Calculated properties

[PBEsol] PbMnCl₂I₂, two-dimensional structure, isotropic in-plane strain of +2.4%: magnetic moment per atom = 0.83 μ_B/atom
[LDA] Rb₂AgMnF₆ in #225: magnetic moment per atom = 0.40 μ_B/atom
[PBE] ZrMoCo₆ in #25: magnetic moment per atom = 0.47 μ_B/atom
[PBEsol] β-Co: magnetic moment per atom = 1.61 μ_B/atom; vs experiment: saturation moment per atom = 1.7 μB (fcc, bulk phase value)
[RPBE] Ta5CrC6 in Cmmm: magnetic moment per atom = 0.16 μ_B/atom
[r²SCAN] A-Gd₂O₃, under uniaxial strain of -4.5% in the [11̄00] direction, other dimensions fixed: magnetic moment per atom = 2.80 μ_B/atom
[LDA+U] rhombohedral BiFeO₃ in #161 (remark: not the ground state): magnetic moment per atom = 1.00 μ_B/atom; vs experiment: BiFeO3 (perovskite): saturation moment per atom = 0.01 μB (in a saturating field, 5 K, weak ferromagnetism of canted antiferromagnet, epitaxial film, SQUID magnetometry)
[r2SCAN+rVV10] VO in I-4m2, on the lattice of FeO: magnetic moment per atom = 0.00 μ_B/atom
[PBEsol] Mo3Co in Pm-3n: magnetic moment per atom = 0.33 μ_B/atom
[PBE] Fe2Co3Cu3 in P4mm, +1.2% biaxial strain in the (001) plane: magnetic moment per atom = 1.27 μ_B/atom
[r²SCAN] TiV₃O₈ in #25: magnetic moment per atom = 0.25 μ_B/atom
[rSCAN] TiBiFe2O6 in R3: magnetic moment per atom = 0.00 μ_B/atom
[PBEsol] CuAlCr₄S₈ in #216, +1% (111) biaxial strain: magnetic moment per atom = 0.85 μ_B/atom
[r²SCAN] ZrTi₂TaVN₅ in #44: magnetic moment per atom = 0.17 μ_B/atom
[PBE+U] LiV₈O₁₃ in #1: magnetic moment per atom = 0.68 μ_B/atom
[revPBE] CoPd2Pt in Cm, on the lattice of CoPd2Ni: magnetic moment per atom = 0.72 μ_B/atom
[PBEsol] hexagonal YFeO₃ in #194 (remark: not the ground state): magnetic moment per atom = 0.83 μ_B/atom
[r²SCAN] Li₂NiF₅ in #15: magnetic moment per atom = 0.00 μ_B/atom
[PBEsol] FePt in #166, collinear AFM, moments changing sign from one (112̄0) plane to the next: magnetic moment per atom = 0.00 μ_B/atom; vs experiment: FePt (L1_0, P4/mmm): saturation moment per atom = 1.7 μB (approximate value, magnetometry)
[PBE+U] Fe₂VF₉ in #164: magnetic moment per atom = 0.00 μ_B/atom
[r²SCAN] W₂TiVO₈ in #71, -2.4% (001) biaxial strain (remark: not the ground state): magnetic moment per atom = 0.24 μ_B/atom
[PBE] NaCu₃F₇ in #15, -4.5% equibiaxial strain in (010), other strain components zero (remark: doubtful: the cells may be in different spin or electronic states, so their differences needn't come from the stated change): magnetic moment per atom = 0.09 μ_B/atom
[LDA+U] ZnCr₂O₄ in #227, +2.4% equibiaxial strain in (001), other strain components zero (remark: not the ground state): magnetic moment per atom = 0.86 μ_B/atom
[WC] PbRuO₃ in #140: magnetic moment per atom = 0.24 μ_B/atom
[PBEsol] Mo₂RhCoAl₄ in #166, at 12 GPa (remark: doubtful): magnetic moment per atom = 0.31 μ_B/atom
[PBE] BaSrRuHfO₆ in #216: magnetic moment per atom = 0.20 μ_B/atom
[PBE] BaMn8P4 in C2/m: magnetic moment per atom = 0.00 μ_B/atom
[LDA] MoMn in #65: magnetic moment per atom = 0.55 μ_B/atom
[RPBE] VWSb₂ in #164: magnetic moment per atom = 0.20 μ_B/atom
[PBEsol] C15 LuFe2 in Fd-3m, spins alternating (001) planes: magnetic moment per atom = 0.00 μ_B/atom; vs experiment: LuFe2 (C15, Fd-3m): saturation moment per atom = 0.99 μB
[LDA] CsMn2P2 in I4/mmm (remark: doubtful: the run may have ended in a false, metastable or unconverged electronic or spin state): magnetic moment per atom = 0.64 μ_B/atom
[RPBE] MnFePt₂Ni₄ in #12, under uniaxial strain of +2.25% in the [001] direction, other dimensions fixed: magnetic moment per atom = 1.23 μ_B/atom